Compound  System  Theory  Remark  Bond length O-Zr [Å]  Bond length O-Zr (to the adsorbate) [Å]  Hydrogen-bond length from H to its acceptor (accepted from O) [Å]
hydroxylated monoclinic ZrO2(-111), with 4.5 bridging OH per nm²  surface O atom (bonded to Zr, and to Zr of the adsorbate; accepting an H bond from O; 0.3 Å above the adsorbate-free surface's top heavy atom) beside the adsorbed product of the step O-H* + Zr(NEtMe)4 → O-Zr(NEtMe)3* + HNEtMe, coverage 0.75 per nm²  r2SCAN+rVV10  the product may have lower forms  2.06  1.91  2.04